Computed values

Compound & Space group & Case & Method & Remark & Total magnetization of the cell [Bohr magnetons] & Maximum local spin moment [Bohr magnetons] \\
\hline
Mg3HgO4 & Cmmm & neutral Hg vacancy, 32-atom cell & PBE+D3(BJ) & - & 2 & 0.181 \\
KSrCO$_3$F & P$\bar{6}$m2, no. 187 & N dopant on an O site, 1 out of 18 & PW91 & - & 1 & 0.765 \\
HgCr$_2$S$_4$ & I4$_1$/amd, no. 141 & Cu dopant on a Hg site, 1 out of 4 & DFT-PBEsol & - & 22.96 & 2.596 \\
SrSe & I4/mmm, no. 139 & La dopant on a Sr site, +3% (001) epitaxial strain, dopant fraction 1/16 & DFT-PBEsol & doubtful & 0.254 & 0.025 \\
Zn3InGaO6 & R3m & neutral Zn vacancy (site 2 of 3), 33-atom cell & DFT-r2SCAN & doubtful: the moment doesn't fit the electron count, so bands are partly filled on this k-mesh & 1.84 & 0.313 \\
baddeleyite (ZrO$_2$) & - & neutral Zr monovacancy, supercell size: 24 atoms & DFT-r2SCAN & - & 4 & 0.810 \\
Mg4GeSiO8 & P3m1 & neutral Mg vacancy (site 2 of 2), 28-atom cell & revPBE & - & 2 & 0.279 \\
NiFeSb & R3m, no. 160 & Ag dopant on a Ni site, 1 out of 8 & vdW-DF & doubtful & 0.045 & 3.013 \\
Ge3Si3N8 & R3 & O substituting for N (next to 3 Ge), 1 in 16 & DFT-PBE & doubtful & 0.407 & 0.026 \\
ZrTiGe2O8 & Immm & neutral Zr vacancy, 48-atom cell & DFT (LDA) & doubtful: the moment doesn't fit the electron count, so bands are partly filled on this k-mesh & 2.888 & 0.574 \\
Sc2GaAlN4 & I-4 & Pb substituting for Sc (site 2 of 2), 25% Pb & DFT-r2SCAN & doubtful: the moment doesn't fit the electron count, so bands are partly filled on this k-mesh & 0.780 & 0.098 \\
Pb4Al2TaNbO12 & I4/mmm & neutral Al interstitial, 40-atom cell & DFT-PBE & doubtful & 0.111 & 0.018 \\